compound & space group & system & theory & remark & result \\
\hline
BaSrTiSnO$_6$ & I$\bar{4}$ & - & GGA-PBEsol & doubtful & m$_h$* (harmonic average over directions) 1.196 m_e \\
ScInSi2O7 & C2 & - & GGA-PBEsol & - & m$_h$* (harmonic average over directions) 2.184 m_e \\
WMo3S8 & Pmm2 & - & rev-vdW-DF2 & - & m$_h$* (harmonic average over directions) 0.756 m_e \\
ordered Ga$_{0.5}$Al$_{0.5}$ScO$_3$ & R3 & - & RPBE & doubtful & m$_h$* (harmonic average over directions) 1.091 m_e \\
Sn$_4$Ge$_8$SeS$_3$Te$_8$ & P3m1 & - & GGA-PBE & - & m$_h$* (harmonic average over directions) 0.163 m_e; alloy formation enthalpy from the P3m1 parent compounds SnGe$_2$SeTe$_2$ and SnGe$_2$STe$_2$ 0.231 meV/atom \\
HfSSe & P2$_1$/m & 2D slab, 2-layer slab & r²SCAN+D3(BJ) & - & m$_h$* (harmonic average over directions) 0.227 m_e \\
boron nitride & Fmm2 & - & non-SCC DFTB+LJ (tight binding) & - & m$_h$* (harmonic average over directions) 1.005 m_e \\
W2S3Se & Pmn21 & sheet, 2 layers & rev-vdW-DF2 & - & m$_h$* (harmonic average over directions) 1.015 m_e \\
ordered ZrSn$_{0.5}$Ge$_{0.5}$O$_4$ & Immm & - & SCAN & - & m$_h$* (harmonic average over directions) 1.667 m_e \\
ordered Ga$_{0.5}$Al$_{0.5}$Te & P3m1 & - & MS2 & - & m$_h$* (harmonic average over directions) 0.397 m_e \\
Pb5S4Se & R-3m & - & GGA-PBE & doubtful & m$_h$* (harmonic average over directions) 0.110 m_e \\
InAlO$_3$ & R3c & - & AM05 & - & m$_h$* (harmonic average over directions) 2.997 m_e \\